Calculated properties

When an intermediate minimum on the potential energy surface for the gas-phase oxidative addition Ni(CO)3 + H2 → NiH2(CO)3 (singlet, with both the old and the new bonds) is calculated with r2SCAN-D4//ωB97X-D3(BJ) (ωB97X-V for some structures) (remark: not checked against measurements), the enthalpy change from the free reactants at 298 K is -31.7 kJ/mol.

We ran r²SCAN on a self-supporting film (orientation (110), thickness 1.78 nm) of Mo (Im-3m, No. 229) (8 atomic layers, with 7.1 N atoms/nm² adsorbed in an ordered layer on the top face) and found that its z(N) − z(highest film atom) is 1.02 Å and its minimum distance between adsorbed N and its nearest Mo neighbor is 1.95 Å.

We ran a collision-limit estimate on CCSD(T)//PBE0-D3(BJ) on the gas-phase reaction GaMe2(iBu) → GaMe2 + iBu (remark: not checked against measurements) and found that its upper bound on log10(k∞/s⁻¹) at 200 °C is -14.7, its upper bound on log10(k∞/s⁻¹) at 300 °C is -8.7 and its upper bound on log10(k∞/s⁻¹) at 400 °C is -4.5.

When the gas-phase reaction MgCp(NH2) → MgCp + NH2 is calculated with ωB97M-V//PBE0-D3(BJ) (remark: not checked against measurements), the bond dissociation enthalpy, ΔH_298 is 358.5 kJ/mol, the G(products) − G(reactants) at 298 K and 1 bar is 323 kJ/mol, the G(products) − G(reactants) at 500 K and 1 bar is 298 kJ/mol and the G(products) − G(reactants) at 700 K and 1 bar is 273 kJ/mol.

When a Ga atom (with a share of the trapped electrons; neighbours O at 1.89, 1.94 and 1.95 Å; nearest metal In at 2.81 Å; 1.81 Å from the defect) at an O vacancy holding one H (charge -1; as H on metal; the missing O was bonded to 1 In, 2 Ga and 1 Zn; nearest metals Ga at 1.8 Å, In at 2.0 Å, In at 2.2 Å, Zn at 2.5 Å and In at 3.2 Å) in amorphous In-Ga-Zn oxide (In:Ga:Zn = 1:2:1) is calculated with r2SCAN ΔSCF (remark: not checked against measurements; a learned potential made the glass; the structure isn't a minimum in HSE06; metals trap two of the electrons, and in HSE06 such forms are almost never as stable as charge +1; without the cell's charged background, about 0.2 eV higher per unit of positive charge), the EB(Ga 2p) − ⟨EB(Ga 2p, defect-free film)⟩ is -0.81 eV.

We ran RPBE on rescaled r2SCAN geometries on P bound to the Ir vacancy in AlIr (Pm-3m, No. 221) (remark: not checked against measurements; the real crystal is probably full of vacancies, unlike this ideal one; the small cell strains the interstitial, raising its energy) and found that its log₁₀(N_vac/N_host) for a trapped P fraction of 0.5 at T = 100 °C is -47.3, its log₁₀(N_vac/N_host) for a trapped P fraction of 0.5 at T = 400 °C is -26.3 and its log₁₀(N_vac/N_host) for a trapped P fraction of 0.5 at T = 800 °C is -16.6.

When F on the As site in c-BAs (charge +1, 1 unpaired electron, F relaxed off the site, no free-carrier scattering, 1e20 defects/cm³, 300 K, relaxation-time approximation) is calculated with r2SCAN + T-matrix and Boltzmann transport (remark: this method missed its lab check on dopants that give free carriers; leaves out scattering by the defect's spin or reorientation), the vibrational frequency below which modes carry 50% of the phonon heat flux is 1.7 THz and the phonon mean free path ℓ at which the normalised accumulated κ is 50% is 710 nm.

When H2 adsorbed on methylated amorphous SiO2 (a model of SiOCH), with 2.8 Si-CH3 and 1.4 OH per nm², carrying the product of O-H* + Mo(NtBu)2(NMe2)2 → O-Mo(NtBu)2(NMe2)* + HNMe2 (1.45 nm² cell, gas at 10 Pa) is calculated with transition-state theory on optB88-vdW//r2SCAN+rVV10 (remark: not checked against measurements; one patch of a glass that a learned potential made; the reference surface relaxed to a lower form; the slab may have a lower form), the base-10 logarithm of the equilibrium fractional coverage of the intact adsorbate at 250 °C, without reactions is -7.9.

When a free-standing Hf0.5Zr0.5O2 slab (parent phase: monoclinic P21/c, orientation: (110), cation layers: 8) (Hf and Zr in alternate planes, with 3 × (O replaced by 2 F) on each face per 38 Å² cell) is calculated with PBEsol on r2SCAN+rVV10 geometries (remark: not checked against measurements), the E_surf (mean of both faces, relative to the crystal and free HF and H2O at 0 K) is -0.7 J m-2, the relative energy ΔE with the bulk m-phase (P21/c) and isolated HF and H2O at 0 K as reference states is -200.2 meV per cation, the parent-crystal ΔE vs. bulk monoclinic (P21/c) is 0.1 meV per cation, the total-energy change per oxygen atom of the bare film replaced by 2 F, with uptake of HF and release of H2O (exothermic if negative) is -1.687 eV and the absolute difference in E_vac between the top and bottom surfaces is 0.16 eV.

We ran r2SCAN+rVV10 on an unsupported 4-cation-layer slab model of the rutile (P42/mnm) GeO2 (110) surface (2×1 cell, with 4 H2O taken up on each face per 36 Å² cell) (remark: not checked against measurements) and found that its average bond length of surface OH bridging 2 metal atoms is 1.93 Å, its Bader group charge averaged over surface OH species with 2-fold cation coordination is -0.65 e, its mean q_Bader of H2O at the surface (cation coordination number 0) is 0.01 e, its average M–H2O bond length for surface H2O coordinated to 1 cation is 1.99 Å and its average Bader charge of surface H2O bonded to 1 cation is 0.04 e.

When the cleavage of one H atom from adsorbed CH2OH to form HCHO* and H* on the Sc/Si termination of ScSi(010) (axes chosen so that c < a < b) is calculated with optB88-vdW//rev-vdW-DF2 (remark: the same calculation in rev-vdW-DF2 missed its lab check), the activation barrier relative to the adsorbed reactant is 0.72 eV.

We ran PBEsol ΔSCF on r2SCAN+rVV10 geometries on a C atom (bonded to H, O and 2 C) of gaseous 1-dimethylamino-2-propanol (Hdmap) (isolated molecule) and found that its vacuum-referenced C 1s core-level binding energy calibrated against one experimental peak is 291.92 eV and its shift in C 1s core ionisation energy relative to carbon attached to 4 H in CH4 gas is 1.08 eV.

When the gas-phase reaction As(NMe2)3 + H2O → As(NMe2)2(OH) + HNMe2 is calculated with r2SCAN-D4//PBE0-D3(BJ) (remark: not checked against measurements; the barrier from the reactants' complex may be much higher), the one-step enthalpic barrier at 298 K, measured from the isolated reactants is 56.1 kJ/mol.

When a Ga atom (with a share of the trapped electrons; neighbours O at 1.84, 1.84, 1.86 and 1.89 Å; nearest metal Ga at 2.70 Å; 2.25 Å from the defect) at an O vacancy (charge 0; the missing O was bonded to 1 In, 1 Ga and 2 Zn; nearest metals In at 1.9 Å, Zn at 2.0 Å, Zn at 2.2 Å, Ga at 2.3 Å and Zn at 3.6 Å) in amorphous InGaZnO4 of low density (5.53 g/cm³) is calculated with r²SCAN (remark: a learned potential made the glass), the ns(defect) − ns(no defect) within the same atom's sphere is 0.04.

When gaseous AlC2H8N in the saturated vapor over solid Al3(NMe2)3H6 (molecular crystal, space group P21/c, 4 formula units per primitive cell) is calculated with r2SCAN-D4//rev-vdW-DF2 (remark: the same calculation in rev-vdW-DF2 missed its lab check on differences between like compounds; melting and decomposition are ignored; this method overstates metal-organics' vapor pressures, on average over tenfold), the mole fraction at T(P_vap = 1 Torr) is 3.8e-10.

When the reaction cyclo[CCCH2CH2CCCH2CH2]* + O* → cyclo[CCCH2CH2CCCH2CH]* + OH* on Ir(211) is calculated with harmonic transition-state theory on RPBE//rev-vdW-DF2, the log10(kf/s⁻¹) at 200 °C, per site at unit coverages is -4.0, the log10(kf/s⁻¹) at 300 °C, per site at unit coverages is -1.0, the log10(kf/s⁻¹) at 400 °C, per site at unit coverages is 1.0 and the log10(k_rev/s⁻¹) at 300 °C, per site at unit coverages is -2.2.

When the Ge–H bond-breaking reaction between the OH⁻ anion and the Ge model cluster GeH(GeH3)2-H with water as solvent (1 further explicit water, etchant at 1 mol/L, direct path with no adduct) is calculated with PBE0-D3(BJ)/SMD//B3LYP-D4 (remark: this method missed its lab check; with so few waters the separated reactants lie too high, so the etchant seems too reactive), the ΔG(separated reactants → reactant complex) at 25 °C is 25.9 kJ/mol, the relative Gibbs energy ΔG of the intermediate (bond cleaved, incoming group bound to the central atom, 25 °C, separated reactants as zero) is 89.6 kJ/mol, the G(TS2) − G(separated reactants) for H transfer at 25 °C is 92.4 kJ/mol and the Gibbs free energy of the product complex relative to the separated reactants at 25 °C is 23.8 kJ/mol.

We ran scalar-relativistic PBE0 on an isolated system of one neutral krypton atom and one neutral lead atom (lowest electronic state found, head-on collision, by centre-of-mass energy) (remark: not checked against measurements; lacks spin-orbit coupling, which matters here) and found that its classical turning point at 1 eV is 2.480 Å, its classical turning point at 3 eV is 2.209 Å, its classical turning point at 10 eV is 1.881 Å, its classical turning point at 30 eV is 1.573 Å and its classical turning point at 100 eV is 1.244 Å.

When the reaction Rh(CH2CHCHCH2)Cp(g) + 9 (CH3)2NNH2(g) → Rh(s) + 9 CH3NCH2(g) + 9 HCN(g) + 29/2 H2(g) is calculated with rev-vdW-DF2 (remark: this method missed its lab check, putting depositions too far uphill), the ΔE_elec of reaction is 15.43 eV, the ΔG_rxn (200 °C, each gas at 1 bar) is -4.45 eV, the ΔG_rxn (300 °C, each gas at 1 bar) is -7.71 eV and the ΔG_rxn (400 °C, each gas at 1 bar) is -11.03 eV.

We ran ωB97M-V//ωB97X-D3(BJ) on the gas-phase dissociative electron attachment e⁻ + Sn(nBu)Cl2 → SnCl2⁻ + nBu (remark: not checked against measurements) and found that its Eth (thermochemical, 0 K) is -0.68 eV.

We ran r2SCAN with HSE06 band edges on B on O's site in α-Ga2O3 (R-3c) (remark: an unsure finite-size correction) and found that its no-phonon line energy for electron trapping by the defect in charge state +5 is 2.76 eV, its Franck-Condon shift dFC for capture of an electron by a center of charge +5 is 1.73 eV and its emission bandwidth at room temperature for electron capture by a center of charge +5 is 0.72 eV.

We ran transition-state theory on HSE06-D3(BJ)//r2SCAN+rVV10 on the reaction FC6H4NH2 → FC6H4NH2* (which only swaps a proton with the surface) on amorphous HfO2 with 6.7 OH/nm² (1.19 nm² cell, gas at 10 Pa) (remark: r2SCAN+rVV10 missed its lab check on sticking probabilities; a lower path may exist; one patch of a glass that a learned potential made; other bonds change too; the saddle may be that of another motion; the step only swaps a proton, and leaves the molecule whole) and found that its decadic logarithm of the reverse reaction rate constant, k in s⁻¹, at 250 °C is 2.0.

We ran r2SCAN+rVV10 on a freestanding (110)-oriented nonpolar Pbcn ZrO2 thin film with a thickness of 3 cation layers (indexed on a 5.0 × 5.6 × 5.2 Å cell, bare) (remark: the same calculation in HSE06 missed its lab check; the Pbcn crystal isn't quite a minimum; it may have no barrier to the lower form; only metastable; the k-mesh can miss a band edge) and found that its ionisation energy I from bulk Ev (mean of top and bottom faces) is 6.66 eV.

When an O atom (bonded to 3 In and 1 Ga at 1.84 to 2.53 Å) in amorphous In-Ga-Zn-O (In:Ga:Zn = 3:1:2) (defect-free, quenched sample 3) is calculated with r²SCAN (remark: such values missed their lab check; a learned potential made the glass), the oxygen-17 quadrupolar coupling C_Q is -3.05 MHz and the quadrupolar asymmetry is 0.84.

We ran r2SCAN+rVV10 on the reaction PH2* → PH* + H* (decomposition of an adsorbed fragment; the group's H moves to a surface Ge atom that is two bonds from its site, and its P atom bonds to a surface Ge atom that is two bonds from its site) at the two atoms of one dimer (Ge-PH2 and Ge-H) on Ge(001) 2×1 surface without co-adsorbates (2.56 nm² cell) (remark: a bare dimer is flat rather than buckled in some state) and found that its H–Ge distance for the bond formed in the reaction, in the product is 1.54 Å and its P–Ge distance for the bond formed in the reaction, in the product is 2.46 Å.

When the reaction [C5H7O2]* + HfCp(NMe2)3 → NMe2* + [C5H7O2]Hf(C5H5)(NMe2)2 (HfCp(NMe2)3 = (cyclopentadienyl)tris(dimethylamido)hafnium) at a full inhibitor layer of acetylacetone (enol) (bound by Hacac + NH2* → C5H7O2* + NH3; 3.4 per nm²), less one molecule per cell, on amorphous Si3N4 with 4.3 NH2 and 4.3 NH per nm² (1.16 nm² cell) is calculated with HSE06-D3(BJ)//r2SCAN+rVV10 (remark: not checked against measurements; from a constrained structure, not a true saddle; its edge-sharing tetrahedra may be unusually reactive; one patch of a glass that a learned potential made; the slab has a lower form), the ΔE‡ relative to the separated reactants is 3.70 eV and the activation barrier relative to the adsorbed state is 4.58 eV.

We ran transition-state theory on PBE0-D3(BJ) with Lindemann falloff on the gas-phase reaction vtms → SiH(CH3)3 + C2H2 (vtms: vinyltrimethylsilane, SiC5H12) (remark: the same calculation in ωB97M-V missed its lab check on main-group rates) and found that its log10 of the rate constant in s⁻¹ at 300 °C in 100 Pa of N2 is -20.0.

We ran HISS on nitrogen incorporated in place of oxygen in an amorphous In-Ga-O network (In-to-Ga ratio of 1 to 5) (at an O site originally bonded to Ga at 1.87 Å, Ga at 1.91 Å, Ga at 1.92 Å) (remark: a learned potential made the glass; not checked against measurements, and a related check on crystals missed; a single hole may be bound too weakly; one site in one model) and found that its correlation energy U is 0.58 eV.

We ran RPBE ΔSCF on r2SCAN+rVV10 geometries on a surface Ru atom (bonded to H and 9 Ru; level with the adsorbate-free surface's top heavy atom; one of 2 alike) beside intact adsorbed SiMe3(NHSiMe3) on pristine ruthenium (0001) substrate (coverage 0.99 per nm²) (remark: its lab check passed, but had no case like this; at best metastable, as a reacted form is lower) and found that its ruthenium 3d5/2 electron binding energy below the Fermi level after calibration against a single experimental peak is 279.69 eV and its XPS chemical shift of Ru 3d5/2 from the substrate component is -0.30 eV.

When the gas-phase reaction Al(Me-amd)(C2H5)2 → Al(Me-amd) + CH3CH2CH2CH3 (Me-amd: N,N'-dimethylacetamidinate) is calculated with rev-vdW-DF2//PBE0-D3(BJ) (remark: not checked against measurements), the reaction enthalpy at 298 K is 132.9 kJ/mol.

When a Zn atom (neighbours O at 1.94, 1.97, 1.97 and 2.15 Å; nearest metal Ga at 2.73 Å; 2.83 Å from the defect) at an O vacancy (charge +1; the missing O was bonded to 1 In, 1 Ga and 2 Zn; nearest metals Zn at 1.8 Å, Zn at 1.9 Å, Ga at 2.3 Å, In at 2.5 Å and Zn at 2.8 Å) in amorphous In-Ga-Zn-O (In:Ga:Zn = 1:3:6) is calculated with r²SCAN (remark: not checked against measurements; a learned potential made the glass; the isotropic part lacks core polarization; this form is never the stable one in HSE06), the Fermi contact term a_iso for ⁶⁷Zn is -5.1 MHz, the ⁶⁷Zn HFC tensor principal value of least magnitude is -2.6 MHz, the intermediate-magnitude ⁶⁷Zn A-tensor principal component is -5.9 MHz and the largest-magnitude principal component of the zinc-67 hyperfine interaction is -6.8 MHz.

We ran scalar-relativistic CCSD(T) on an isolated system of one neutral technetium atom and one neutral hafnium atom (lowest electronic state found, head-on collision, by centre-of-mass energy) (remark: not checked against measurements; lacks spin-orbit coupling, which matters here) and found that its classical turning point at 100 eV is 1.139 Å.